Computed values

The reaction O-H* + SiMe3(NHSiMe3) + MeNH2 → O-SiMe3* + SiMe3(NH2) + MeNH2 (first ligand exchange) on α-cristobalite SiO$_{2}$(101) surface with 4.9 single silanol groups/nm² (1.63 nm² supercell) was studied in RPBE//r2SCAN+rVV10 (remark: not checked against measurements; the by-product is still bonded), where its energy of the adsorbed products relative to the separated reactants, prior to desorption equals 0.99 eV and its E$_{des}$ of both gaseous products equals -1.52 eV. Within RPBE//rev-vdW-DF2, CH$_{3}$CH$_{2}$I* dissociation to CH$_{3}$CHI* and H* on the PhEt-covered Mo(110) surface (1.7 PhEt/nm²) (1.75 nm² cell, PhEt: ethylbenzene) (remark: not checked against measurements; an adsorbed state may be short-lived; the search may have missed a lower arrangement of the layer) is found to have a ΔE$_{r}$ (each adsorbed species calculated separately) of 2.11 eV. The ligand transfer F* + BCl3 → Cl* + BFCl2, which hands Cl to a top Zr atom (originally bonded to 5 F and 3 O; already with 1 Cl in place of as many F) on fluorine-terminated m-ZrO$_{2}$(-111) with a F surface density of 18.0 nm⁻² (1.33 nm² surface cell) was studied in RPBE//r2SCAN+rVV10 (remark: not checked against measurements; a surface atom is also pulled from its site; the product has a lower form; the starting surface has a lower form; the surface is metastable, as it has a lower form), where its ΔE$_{r}$ from isolated reactants to desorbed products equals -1.02 eV and its energy of the desorbed gaseous product relative to its adsorbed state equals -0.83 eV. splitting of CHCHCCHCHC* into co-products CHCHCCH* and CHC* on the (100) face of rhodium was studied in optB88-vdW//rev-vdW-DF2 (remark: not checked against measurements), where its ΔE$_{r}$ (each adsorbed species calculated separately) equals -0.12 eV.